Simulation summary

crystal  case  theory  remark  Fermi-contact hyperfine coupling a for silicon-29 [MHz]  axial component b of the ²⁹Si hyperfine tensor (A∥ = a + 2b) [MHz]
4H-SiC  nitrogen–oxygen complex (N_{i}–O_{i}), 4H polytype, charge +2, spin 1/2, about Cs symmetry, nucleus: Si with 1 N at 1.68 Å, 1 O at 1.74 Å and 2 C at 1.77 Å, 1.68 Å from the atom with the most spin  PBEsol on HSE06 geometries  the isotropic part lacks core polarization  11.9  -0.29
c-Si  substitutional nitrogen dopant (N_{Si}), charge 0, spin 1/2, about C3v symmetry, nucleus: Si with 3 Si at 2.32 Å, with the most spin  r2SCAN on HSE06 geometries  the isotropic part lacks core polarization  -257  -59.5